Calculated properties

We ran MEAM (force field) on L12 Cu3Pd (+0.8% (001) biaxial strain) and found that its energy relative to the unstrained structure is 0.613 meV/atom and its mean in-plane stress (negative in compression) is 1.002 GPa.
When rock-salt PbTe in Fm-3m (+1.5% biaxial strain in the (001) plane, other dimensions held) is calculated with PBE, the energy relative to the unstrained structure is 5.074 meV/atom and the mean in-plane stress (negative in compression) is 1.511 GPa.
We ran PET-OMAD-S (machine-learned potential) on rock salt LiF (+1% [001] uniaxial strain) and found that its energy relative to the unstrained structure is 0.262 meV/atom and its stress along the uniaxial loading direction (positive for tension) is 1.044 GPa.
We ran PET-OMAD-S (machine-learned potential) on rhombohedral NbKO3 (+1% axial strain along [0001] at fixed cross-section) and found that its energy relative to the unstrained structure is 0.894 meV/atom and its stress along the uniaxial loading direction (positive for tension) is 2.170 GPa.
We ran MACE-MPA-0 (machine-learned potential) on hexagonal La2O2S in P-3m1 (under biaxial strain of +2.4% in the (0001) plane, other dimensions fixed) and found that its energy relative to the unstrained structure is 14.29 meV/atom and its mean in-plane stress (negative in compression) is 4.506 GPa.
We ran r2SCAN on HgSrO2 in R-3m (under biaxial strain of +1.5% in the (0001) plane, other dimensions fixed) and found that its energy relative to the unstrained structure is 2.653 meV/atom and its mean in-plane stress (negative in compression) is 1.591 GPa.
When rock salt ZrC (under biaxial strain of +2.25% in the (001) plane, other dimensions fixed) is calculated with PET-OMAD-S (machine-learned potential), the energy relative to the unstrained structure is 22.82 meV/atom and the mean in-plane stress (negative in compression) is 11.73 GPa.
We ran r2SCAN on cubic Na3SbSe4 in I-43m (+1% (001) biaxial strain) and found that its energy relative to the unstrained structure is 0.856 meV/atom and its mean in-plane stress (negative in compression) is 0.416 GPa.
When ZnSiN2 in R-3m (+3% [1-100] uniaxial strain) is calculated with SevenNet-l3i5 (machine-learned potential), the energy relative to the unstrained structure is 7.448 meV/atom and the stress along the uniaxial loading direction (positive for tension) is 9.976 GPa.
When gray tin (Sn) (under biaxial strain of +4.5% in the (001) plane, other dimensions fixed) is calculated with PET-OMAD-S (machine-learned potential), the energy relative to the unstrained structure is 34.02 meV/atom and the mean in-plane stress (negative in compression) is 3.146 GPa.
When zinc-blende CdTe in F-43m (+0.5% biaxial strain in the (001) plane) is calculated with PET-MAD-S 1.6+D3(BJ) (machine-learned potential), the energy relative to the unstrained structure is 0.133 meV/atom and the mean in-plane stress (negative in compression) is 0.130 GPa.
When CaF2-type Al2Pt (under biaxial strain of +4.5% in the (110) plane, other dimensions fixed) is calculated with MEAM (force field), the energy relative to the unstrained structure is 54.65 meV/atom and the mean in-plane stress (negative in compression) is 9.428 GPa.
When ZB GaAs (-3% (001) biaxial strain) is calculated with PET-MAD-S 1.6 (machine-learned potential), the energy relative to the unstrained structure is 14.49 meV/atom and the mean in-plane stress (negative in compression) is -3.467 GPa.
When rutile GeO2 in P42/mnm (+0.5% biaxial strain in the (001) plane) is calculated with r2SCAN, the energy relative to the unstrained structure is 0.483 meV/atom and the mean in-plane stress (negative in compression) is 2.090 GPa.
We ran PBEsol on Hf2Ge in I4/mcm (+2.4% (001) biaxial strain) and found that its energy relative to the unstrained structure is 19.75 meV/atom and its mean in-plane stress (negative in compression) is 6.708 GPa.
We ran EAM (force field) on hcp Mg (under biaxial strain of +1.5% in the (0001) plane, other dimensions fixed) and found that its energy relative to the unstrained structure is 2.585 meV/atom and its mean in-plane stress (negative in compression) is 1.144 GPa.
When ceria (CeO2) in Fm-3m (under biaxial strain of +2% in the (001) plane, other dimensions fixed) is calculated with LAK, the energy relative to the unstrained structure is 13.08 meV/atom and the mean in-plane stress (negative in compression) is 8.196 GPa.
When Na in Im-3m (+3.38% shear strain between [110] and [001]) is calculated with MACE-MPA-0 (machine-learned potential), the energy relative to the unstrained structure is 0.787 meV/atom and the σ_shear is 0.203 GPa.
When sphalerite ZnSe (+3% (110) biaxial strain) is calculated with PET-MAD-S 1.6 (machine-learned potential), the energy relative to the unstrained structure is 14.96 meV/atom and the mean in-plane stress (negative in compression) is 3.382 GPa.
We ran rigid-ion Morse (force field) on Ruddlesden-Popper SnBa2O4 (-0.8% [001] uniaxial strain) and found that its energy relative to the unstrained structure is 0.521 meV/atom and its stress along the uniaxial loading direction (positive for tension) is -1.287 GPa.
We ran rev-vdW-DF2 on GaAlO3 in R3m (+1.5% biaxial strain in the (0001) plane) and found that its energy relative to the unstrained structure is 0.986 meV/atom.
When zinc blende CdS (+1.5% (110) biaxial strain) is calculated with Stillinger-Weber (force field), the energy relative to the unstrained structure is 4.597 meV/atom and the mean in-plane stress (negative in compression) is 1.945 GPa.
We ran GFN1-xTB (tight binding) on B3N2P in I-4m2 (+2% biaxial strain in the (100) plane) and found that its energy relative to the unstrained structure is 12.97 meV/atom and its mean in-plane stress (negative in compression) is 12.88 GPa.
When rock salt PbSe (-1.6% (001) biaxial strain) is calculated with PET-MAD-S 1.6 (machine-learned potential), the energy relative to the unstrained structure is 6.056 meV/atom and the mean in-plane stress (negative in compression) is -2.167 GPa.